Calculated properties

With r²SCAN+SOC, we obtain for a (101)-oriented Sr2Sb2Te surface (space group No. 139) (d_slab = 4.2 Å) a conduction band minimum below the vacuum level of 2.78 eV.

With SevenNet-l3i5 (machine-learned potential), we obtain for Al2MoNb (space group No. 99) a cell volume per atom of 16.1 Å3/atom.

Calculations on the (0001) surface of Pt3AuSb8 (space group R-3) (11.3 Å film) with PET-OMat-S (machine-learned potential) yield a surface energy of 0.96 J m⁻².

With DFT-PBEsol, we obtain for a cobalt atom occupying a copper lattice site (Co_{Cu}) in Al6CuIr (space group No. 123) (substituted fraction x = 1/4) a DOS within ~0.4 eV of EF of 0.403 states/eV per atom.

With DFT-PBEsol, we obtain for Ni substituting for Cu in Rh3Cu (space group I4/mmm) (1 in 8) an energy of substitution of -0.02 eV.

Calculations on a (10-10)-oriented Mn3Hf2Ge surface (space group No. 194) (d_slab = 4.3 Å) with PBEsol+SOC (remark: doubtful) yield a DOS within ~0.2 eV of EF of 1.860 states/eV per atom, a maximum atom-resolved spin moment of 0.119 μB and a maximum absolute site-resolved orbital moment m_orb of 0.002 μB.

With MS1, we obtain for a (100) surface slab of NiNbAs (with a thickness of about 9 Å) a work function φ of 4.83 eV.

Calculations on PdRuZr2 (space group No. 123) with DFT (r2SCAN) yield an E_form of -0.65 eV atom⁻¹.